First-principles data

orthorhombic Co2Si was studied in PBE, where its ΔH_f equals -0.44 eV per atom. Experimentally, it has a formation enthalpy of -27.6 kcal/mol (298 K, listed as formation energy).

Within r2SCAN, cesium indium telluride (CsInTe2) in I4/mcm, tetragonal is found to have a ΔH_f of -0.93 eV per atom.